Simulation summary

r2SCAN+rVV10 predicts that a surface Mg atom (bonded to 5 O; 2.2 Å below the adsorbate-free surface's top heavy atom) beside intact adsorbed ZrCl4 on MgO(100) (clean surface) (surface coverage 0.71 nm⁻²) (remark: a bond of the surface opens) has a shortest Mg-O bond distance of 2.04 Å and a length of the longest magnesium–oxygen bond of 2.07 Å.